First-principles data

With B3LYP-D4/C-PCM, we obtain for the third intermediate in the aqueous cleavage of the Ti-N bond of TiF3-NHTi(OH)3 (a cluster model of the oxidised surface of a nitride of Ti) by HO2⁻ (keeping its O-O bond) (3 further explicit waters, etchant at 1 mol/L, a path on which the metal first binds the new group; at this point: with the bond whole and a new group other than water on the metal) a Ti–N distance to the leaving group of 2.165 Å.